H3CO–Si(O)(O)–S–Si–H dimers at +1.5% strain was studied in PBE, where its ΔE(strain + steric) equals 0.44 eV per dimer and its ionisation energy equals 4.32 eV.